Computed values

crystal  system  method  remark  gallium-69 contact hyperfine constant [MHz]  ⁶⁹Ga anisotropic hyperfine parameter b (A∥ = a + 2b) [MHz]
gallium nitride (GaN)  Va_Ga defect, charge -2, spin 1/2, about Cs symmetry, nucleus: Ga with 4 N at 1.85 to 1.98 Å, 3.86 Å from the atom with the most spin, mean of 2 alike  r2SCAN on HSE06 geometries  the isotropic part lacks core polarization; in a test radical the isotropic part was over 25% off the all-electron value  -8.27  0.28